{"formula": "F4IrO2Rb2(110) slab", "sg": "C2/m, #12", "case": "10.3 Å thin film", "xc": "r2SCAN meta-GGA", "maximum local spin moment [Bohr magnetons]": 0.358}